Simulation summary

We ran DFT-PBE on B1 strontium telluride (+1.6% (001) biaxial strain) and found that its hole mass (harmonic mean over directions) is 0.353 m_e, its energy relative to the unstrained cell is 5.533 meV/atom and its mean in-plane stress, positive in tension is 1.309 GPa.
We ran DFT-r2SCAN on InGa2BN4 (space group P3m1) and found that its hole mass (harmonic mean over directions) is 0.484 m_e.
We ran PBEsol+U on Cu2InGaO4 (space group P-3m1) (+2.4% axial strain in the [1-100] direction) (remark: doubtful) and found that its hole mass (harmonic mean over directions) is 2.427 m_e.
When Mg3Zn4O7 (space group R3m) (R3m atomic arrangement with 29% mixed pairs) is calculated with DFT-PBE, the hole mass (harmonic mean over directions) is 0.832 m_e.